hydroxylated anatase TiO₂ (001) facet with 4.7 singly coordinated OH groups per nm², S atom (in CH3O3S; bonded to 3 O and C) of the adsorbed product of the step OH* + MeSO3H → O3SMe* + H2O, adsorbate coverage of 0.78 per nm² by r2SCAN on r2SCAN+rVV10 geometries (remark: the real surface's full reconstruction is left out; the product may have lower forms) → ground-state Bader charge of S 3.19 e, Bader charge of S with the core hole (hole charge included) 2.39 e, Bader electrons gained by the adsorbate upon core-hole creation (overestimates the charge transfer) 0.20
HfO₂ with an amorphous structure, reaction Hf-O + H2S → Hf-SH + H-O of one molecule with one Hf-O bond, single 2.12 Å bond screened for a low-energy TS, first shell of attacked Hf: 7 O, of leaving O: 3 Hf at 103° and 141° to the bond, molecule at the site but not yet reacted by r2SCAN+rVV10 (remark: a learned potential made the glass; other bonds change too) → QTAIM charge of the attacked Hf center 2.59 e, Bader charge on the leaving O atom -1.34 e, Bader charge on the S atom of the molecule -0.38 e, Bader charge on the transferred H atom 0.19 e
α-Al2O3 in R-3c, interstitial W, charge +2, spin 1, about S6 symmetry by HSE → integrated spin density summed over all Al sites 0.06 electrons, integrated spin density summed over all O sites 0.50 electrons, integrated spin density summed over all W sites 1.45 electrons
AlN in P6₃mc, Mg_i at the ⟨c⟩ screw threading dislocation core, b = [0001], line direction [0001], lowest-energy core found, one defect every 10.0 Å along the line by HSE06 on r2SCAN geometries (remark: not checked against measurements) → lowest-formation-energy charge state in the dislocation core, EF at midgap 0.00 e, stable q (bulk site, EF − EV = Eg/2) 2 e, Fermi level above the bulk VBM at which the defect at the core changes between charge states +1 and 0 2.26 eV, Fermi level above the bulk VBM at which the defect at the core changes between charge states 0 and -1 3.61 eV, ε(+2/0) − E_VBM in the bulk 4.67 eV, ε(0/-1) − E_VBM in the bulk 5.36 eV
fluorinated MgO(111), with 13.1 F per nm², reaction Mg* + F* + Al(CH3)3(g) → Mg(CH3)* + AlF(CH3)2(g) at a top Mg atom (originally bonded to 3 O and 3 F), 1.22 nm^2 surface supercell by RPBE//r2SCAN+rVV10 (remark: not checked against measurements) → ligand-uptake reaction energy 1.14 eV
amorphous In-Ga-Zn oxide (In:Ga:Zn = 1:3:2), Zn atom (neighbours O at 1.86 and 1.89 Å; nearest metal Ga at 2.79 Å; 1.39 Å from the defect) at an O vacancy with one H 3.9 Å away (charge 0; as H on metal; the missing O was bonded to 2 Ga and 1 Zn; the metals nearest to the vacant site are Zn at 1.4 Å, Ga at 1.9 Å, Ga at 2.3 Å, Zn at 3.1 Å and Zn at 3.7 Å) by HSE06 on r2SCAN geometries (remark: a learned potential made the glass; this form is never the stable one in HSE06) → s-like net spin within the atom's PAW radius 0.043 electrons, p-orbital spin population in the atom's PAW sphere 0.057 electrons, spin-up minus spin-down d occupation in the atom's PAW sphere 0.016 electrons
Si₂N₂O in Cmc2₁, Pd hopping between interstitial positions, path: the lowest for long-range travel along one line, charge +1 by r²SCAN (remark: not checked against measurements) → migration energy 0.33 eV
IrO₂ in P4₂/mnm, one I atom captured by the O monovacancy, 4 Ir and 6 O around the iodine atom by r²SCAN → shortest I-Ir interatomic distance 2.31 Å, shortest I-O interatomic distance 2.66 Å, distance from I to the nearest ideal O lattice site (vacant) 0.66 Å
the reaction Ti(HN(CH3)2)(N(CH3)2)2CpN* → Ti(N(CH3)2)2CpN* + HN(CH3)2* on N/Ti-terminated TiN(100) by harmonic transition-state theory on r2SCAN+rVV10//rev-vdW-DF2 (remark: the same calculation in rev-vdW-DF2 missed its lab check on barriers; only an estimate, as no saddle converged) → log10 of the rate constant of the forward reaction in s⁻¹ at 200 °C 9.4, log10 of the rate constant of the forward reaction in s⁻¹ at 300 °C 9.9, log10 of the rate constant of the forward reaction in s⁻¹ at 400 °C 10.3, log₁₀(k_−1/s⁻¹), reverse step, per site with θ = 1 for each reacting adsorbate, T = 300 °C -0.8
low-cristobalite SiO₂ (101) facet terminated by single silanols at 4.9/nm², C atom (in CH5O3Si; bonded to 3 H and Si) of the adsorbed product of the step O-SiH2Me* + O3 → O-SiHMe(OOOH)* (earlier: SiH3Me binds at O-H and loses H as H2), adsorbate coverage of 0.61 per nm² by r2SCAN ΔSCF on r2SCAN+rVV10 geometries (remark: its lab check passed, but had no case like this; the product may have lower forms) → C 1s core-level binding energy (CLBE, from the surface's pre-adsorption vacuum level, aligned to one measured peak) 289.89 eV
gaseous COI2, name: diiodooxocarbon by binary-encounter-Bethe (BEB) theory on G0W0 levels//ωB97X-D3(BJ) (remark: not checked against measurements) → k_ion (Maxwellian electrons, kBT = 2 eV) 5.7e-16 m³/s, k_ion (Maxwellian electrons, kBT = 3 eV) 4.3e-15 m³/s, k_ion (Maxwellian electrons, kBT = 5 eV) 2.5e-14 m³/s, k_ion (Maxwellian electrons, kBT = 10 eV) 1.1e-13 m³/s
gas-phase protolysis NiCp2 + PH3 → Ni(PH2)Cp + CpH by PW6B95-D3(BJ)//ωB97X-D3(BJ) (remark: the same calculation in ωB97M-V missed its lab check on transition metals' reaction enthalpies) → ΔH of reaction at 298 K 121.4 kJ/mol
NiSi in Pnma, Br hopping between interstitial positions, at the rate-limiting saddle point for three-dimensional migration, Br adjacent to 3 Ni and 3 Si, host Si shifted off the lattice sites, while at equilibrium Br replaces one Si and pushes it out by r²SCAN → Br Bader charge -0.63 e, bromine atomic volume V from Bader partitioning 17.5 Å³
amorphous indium gallium zinc oxide with an atomic ratio of In:Ga:Zn = 2:1:2, O atom (bonded to 2 In and 1 Ga; 3.48 Å from the defect) at an O vacancy (charge 0; the missing O was bonded to 2 In and 1 Zn; nearest metals In at 1.9 Å, Zn at 2.3 Å, Zn at 2.6 Å, In at 2.7 Å and Zn at 3.2 Å) by LAK on r2SCAN geometries (remark: such values missed their lab check; a learned potential made the glass; it may ionize in a larger cell) → electric quadrupole coupling constant C_Q of the O-17 nucleus 4.64 MHz
hafnon (HfSiO₄), La(Hf)-Ti(Hf) pair, most stable configuration of each charge state by HSEsol (remark: not checked against measurements) → Ω_rel for q = -1 with EF at the valence-band maximum 10.9 Å³, relaxation volume of the defect with charge -1, electron chemical potential at the CBM 7.3 Å³, strain derivative of the defect formation energy, dE_f/dε, for biaxial tension in the (001) plane, q = -1, EF at the VBM -199 meV/%, strain derivative of the defect formation energy for uniaxial stress along [100] (tensile strain positive), charge state -1, EF at the VBM, minimum over defect orientations -95 meV/%, upper limit over orientations of the formation energy vs. tensile strain slope, uniaxial stress along [100], charge -1, Fermi energy at the valence band edge -92 meV/%
bare θ-TaN(0001), ending in Ta, ordered monolayer of the thiol C6H6S (R-SH → RS* + ½ H2, R = phenyl) by rev-vdW-DF2 (remark: this kind of calculation missed its lab check; at one density or more, a ring has leant over, and binds through its carbons) → SAM packing density with the lowest energy per adsorbate (3.36 vs 3.84 vs 4.48) 3.36 molecules/nm²